Computed values

Crystal, Symmetry, Method, Heat of formation [eV atom⁻¹], lab value
RhLa, "Cmcm, no. 63", DFT (LDA), -0.7, "formation enthalpy = -113 kJ/mol (298 K, high temperature calorimetry)"